r²SCAN predicts that Ge$_{11}$RuSi$_{12}$O$_{48}$ (C2) has a volumetric mass density of 3.54 g/cm³, a formation energy ΔE$_{cp}$ relative to the most competing phases of 91 meV atom⁻¹ and an atomization energy per atom of 5.62 eV/atom.